DFT-PBEsol gives CaUSi4 (I-4m2) (1 + 1 superlattice) a magnetic moment of 0.3 μB per atom.